OsBiY2O8 (#65) was studied in r²SCAN, where its sizes of spin moments (with spin-orbit coupling, Os) equals 0.32 μB and its net spin moment (with spin-orbit coupling) equals 0.65 μB per formula unit.